Calculated properties

Compound & Space group & System & Method & Remark & Result \\
\hline
hcp Sc & P63/mmc & - & DFT-LDA & - & density of electronic states g(E) within roughly 0.2 eV on either side of the Fermi level 1.952 states/eV per atom \\
WTiSe4 & P-6m2 & - & PBE+D3(BJ) & - & density of electronic states g(E) within roughly 0.2 eV on either side of the Fermi level 0.236 states/eV per atom \\
NTi & - & (111)-plane biaxial strain: +2.4%, cell clamped out of plane & DFT-LDA & - & density of electronic states g(E) within roughly 0.2 eV on either side of the Fermi level 0.435 states/eV per atom; Fermi-surface average of vF 6.834 10⁵ m/s \\
ordered Hf₀.₅Ti₀.₅Si & Pmc2₁, #26 & uniaxially strained by -1.2% along [100] & LDA (VWN) & - & density of electronic states g(E) within roughly 0.2 eV on either side of the Fermi level 0.293 states/eV per atom \\
ordered FeS₀.₂₅Te₀.₇₅ & Pmm2, #25 & - & r2SCAN meta-GGA & - & density of electronic states g(E) within roughly 0.2 eV on either side of the Fermi level 0.647 states/eV per atom; spin polarization near the Fermi level 16.42 %; largest single-site spin moment (m_max) 2.612 μB \\
Cl₂Cu & P4/mmm, #123 & - & r2SCAN meta-GGA & doubtful & density of electronic states g(E) within roughly 0.2 eV on either side of the Fermi level 0.516 states/eV per atom \\
cubic Laves phase LaPt₂ & - & - & DFT (PBEsol) & - & density of electronic states g(E) within roughly 0.2 eV on either side of the Fermi level 0.373 states/eV per atom; Voigt–Reuss–Hill shear modulus 72.47 GPa; Hill-averaged Young's modulus 189.8 GPa; C11 240.1 GPa; C12 128.6 GPa; C44 86.36 GPa \\
Sn3Si & P-6m2 & - & DFT (PBEsol) & - & density of electronic states g(E) within roughly 0.2 eV on either side of the Fermi level 0.152 states/eV per atom \\
FeMnNi₆ & Fm3̄m, #225 & - & DFT-LDA & - & density of electronic states g(E) within roughly 0.2 eV on either side of the Fermi level 0.868 states/eV per atom; spin polarization near the Fermi level -23.00 %; largest single-site spin moment (m_max) 3.078 μB \\
ReS₃TeW & P3m1, #156 & - & PBE+D3(BJ) & - & density of electronic states g(E) within roughly 0.2 eV on either side of the Fermi level 0.447 states/eV per atom; spin polarization near the Fermi level 2.41 %; largest single-site spin moment (m_max) 0.145 μB \\
Bi₂O₆RuSc & R3, #146 & - & rSCAN & - & density of electronic states g(E) within roughly 0.2 eV on either side of the Fermi level 0.361 states/eV per atom; spin polarization near the Fermi level -99.98 %; largest single-site spin moment (m_max) 0.776 μB \\
Si₂W & P6/mmm, #191 & - & r2SCAN meta-GGA & - & density of electronic states g(E) within roughly 0.2 eV on either side of the Fermi level 0.400 states/eV per atom; Fermi-surface average of vF 8.388 10⁵ m/s \\
Al₂AsN & P3m1, #156 & - & PBE+D3(BJ) & doubtful: the k-mesh, or the interpolation on it, may be too coarse & density of electronic states g(E) within roughly 0.2 eV on either side of the Fermi level 0.249 states/eV per atom \\
As₂I₂SbTa & P3m1, #156 & external pressure of 4 GPa & DFT (PBE) & - & density of electronic states g(E) within roughly 0.2 eV on either side of the Fermi level 0.720 states/eV per atom \\
N₅Nb₂Ti₃ & R3̄m, #166 & applied [112̄0]–[0001] shear of +1.2% & DFT (PBEsol) & - & density of electronic states g(E) within roughly 0.2 eV on either side of the Fermi level 0.402 states/eV per atom \\
ordered Sn₀.₃₇₅Si₀.₁₂₅Ge₀.₅ & Amm2, #38 & - & r2SCAN meta-GGA & doubtful: the k-mesh, or the interpolation on it, may be too coarse & density of electronic states g(E) within roughly 0.2 eV on either side of the Fermi level 0.062 states/eV per atom \\
CN₃Ti₄ & C2/m, #12 & (001)-plane biaxial strain: +2.25%, cell clamped out of plane & r2SCAN meta-GGA & - & density of electronic states g(E) within roughly 0.2 eV on either side of the Fermi level 0.383 states/eV per atom; strain energy per atom 19.76 meV atom⁻¹; ⟨σ∥⟩ (tension positive) 14.16 GPa \\
AsBiLi₂O₆ & P4/m, #83 & - & LAK & doubtful & density of electronic states g(E) within roughly 0.2 eV on either side of the Fermi level 0.037 states/eV per atom \\
Si₄TaTi & Amm2, #38 & - & MS2 & - & density of electronic states g(E) within roughly 0.2 eV on either side of the Fermi level 0.430 states/eV per atom \\
HfTe₄V & - & two-dimensional crystal & DFT (PBE) & - & density of electronic states g(E) within roughly 0.2 eV on either side of the Fermi level 0.508 states/eV per atom; spin polarization near the Fermi level 55.47 %; largest single-site spin moment (m_max) 1.442 μB \\
TiHfCN & P4/mmm & -1% biaxial strain in the (001) plane & DFT (PBE) & - & density of electronic states g(E) within roughly 0.2 eV on either side of the Fermi level 0.275 states/eV per atom; Fermi-surface average of vF 7.019 10⁵ m/s; strain energy per atom 4.557 meV atom⁻¹; ⟨σ∥⟩ (tension positive) -6.884 GPa \\
AsMn₃Ni₃P₂ & P6̄, #174 & biaxial ε∥ = -1.2%, (0001) plane & rev-vdW-DF2 & - & density of electronic states g(E) within roughly 0.2 eV on either side of the Fermi level 0.586 states/eV per atom; spin polarization near the Fermi level -60.36 %; largest single-site spin moment (m_max) 2.258 μB \\
TaW & Cmmm & -2.25% uniaxial strain along [001], other dimensions held & DFT (PBE) & - & density of electronic states g(E) within roughly 0.2 eV on either side of the Fermi level 0.710 states/eV per atom; Fermi-surface average of vF 6.661 10⁵ m/s; strain energy per atom 10.29 meV atom⁻¹; uniaxial normal stress (compression negative) -8.846 GPa \\
Li₂NPPb & P4/mmm, #123 & - & RPBE+D3 & - & density of electronic states g(E) within roughly 0.2 eV on either side of the Fermi level 0.509 states/eV per atom \\